First-principles data

At the HSE06+D3 level, SnPt3S8 (P-3m1) shows an energy of mixing from SnS2 and PtS2 in the P-3m1 structure of -6.020 meV/atom.